Simulation summary

compound  case  method  remark  In 3d5/2 binding energy (referenced to the vacuum level of the adsorbate-free surface, calibrated to one measured line) [eV]
bare a-InGaZnO<sub>4</sub> surface  surface In atom (bonded to 4 O, and to N of the adsorbate; 1.1 Å below the adsorbate-free surface's top heavy atom) beside intact adsorbed Hf(NMe2)4, coverage 0.86 per nm²  PBEsol ΔSCF on r2SCAN+rVV10 geometries  its lab check passed, but had no case like this; one small patch, and a learned potential made the glass; partly dissociated, with a bond stretched by over 18%; its calibration, in a metal, may not carry over  450.02